Simulation summary

[PET-OMat-S (machine-learned potential)] orthorhombic W₂GeSi₃(010) surface [Amm2, #38], 4.6 Å film: surface formation energy = 1.86 J m-2
[PBE] rhombohedral LGSe(112̄0) surface [R3m, #160], 4.1 Å film: surface formation energy = 0.17 J m-2
[MACE-MPA-0 (machine-learned potential)] trigonal NbTaHfC₃(112̄0) surface [P3m1, #156], 8.0 Å film: surface formation energy = 2.87 J m-2
[PET-MAD-S 1.6 (machine-learned potential)] C14 VBe₂(101̄0) surface, 7.5 Å film: surface formation energy = 2.98 J m-2
[LAK] stishovite (silicon dioxide), (100) facet, 10.5 Å film (remark: doubtful: it includes the strain energy of another functional's geometry): surface formation energy = 1.28 J m-2; vs experiment: SiO2 (amorphous, fused silica): mean surface energy = 0.3 J/m² (approximate, solid-vapour)
[PET-OMat-S (machine-learned potential)] orthorhombic CrVAs₂(110) surface [Pmc2₁, #26], 14.4 Å film: surface formation energy = 1.18 J m-2
[RPBE] tetragonal Ag₂KSbTe₄(100) surface [I4̄2m, #121], 7.3 Å film (remark: doubtful: it includes the strain energy of another functional's geometry): surface formation energy = 0.07 J m-2
[r2SCAN] trigonal MoVN₂(101̄0) surface [P3̄m1, #164], 7.2 Å film (remark: doubtful: it includes the strain energy of another functional's geometry): surface formation energy = 2.37 J m-2
[PET-OMat-S (machine-learned potential)] monoclinic PdRuGe₂(100) surface [P2₁, #4], 9.8 Å film: surface formation energy = 0.88 J m-2
[SevenNet-0 (machine-learned potential)] gold(001) surface, 6.1 Å film: surface formation energy = 0.95 J m-2; vs experiment: Au (Fm-3m): mean surface energy = 1.35 J/m² (solid-vapor)
[EAM (force field)] CoFe [R-3m], (11-20) surface, 8.9 Å film: surface formation energy = 2.02 J m-2
[PBEsol] rhombohedral TaCuO₃(112̄0) surface [R3̄c, #167], 5.2 Å film: surface formation energy = 0.92 J m-2